At the ωB97X-D3(BJ) level, gaseous SbH2(NEtMe)⁺ (doublet, cation of: (ethylmethylamido)dihydridoantimony) (remark: the ion is at best metastable) shows a central atom–ligand distance d(Sb–H) of 1.697 angstrom, an interatomic distance d(Sb-N) of 2.122 angstrom, a ∠H–Sb–H of 93 degrees, a smallest angle between Sb–H and Sb–N bonds at the same Sb atom of 89 degrees and a max. bond angle H-Sb-N of 91 degrees.